Computed values

Ba3In3Sn8 [Immm] by DFT (r2SCAN) -> reflectance trough wavelength 480 nm, reflectivity at the dip 59 %
RbGa₃S₅ [P2₁/c, monoclinic] by r2SCAN+rVV10 -> Bader volume averaged over Rb sites 29.8 Å³, Bader volume averaged over Ga sites 12.4 Å³, Bader volume averaged over S sites 31.0 Å³
Sr₇Ca [Fm3̄m, cubic] by DFT (r2SCAN) -> elastic stiffness constant C11 14.4 GPa, elastic stiffness constant C12 11.2 GPa, elastic stiffness constant C44 13.9 GPa
Sc₃RhGaAl₂Si₂ [Amm2, orthorhombic] by DFT (r2SCAN) -> orbital-resolved DOS at EF for Sc 3d (eV⁻¹ per Sc atom) 0.53, orbital-resolved DOS at EF for Rh 4d (eV⁻¹ per Rh atom) 0.27, orbital-resolved DOS at EF for Ga 4s (eV⁻¹ per Ga atom) 0.018, orbital-resolved DOS at EF for Ga 4p (eV⁻¹ per Ga atom) 0.16, orbital-resolved DOS at EF for Al 3p (eV⁻¹ per Al atom) 0.15, orbital-resolved DOS at EF for Si 3p (eV⁻¹ per Si atom) 0.074